First-principles data

Crystal	Symmetry	experiment	Functional	E_f [eV atom⁻¹]
monoclinic Ba2SiO4	P2_1/m	Ba2SiO4 (Pnma): formation enthalpy -549.03 kcal/mol, or -3.4012 eV/atom (298 K)	r2SCAN+D4	-3.23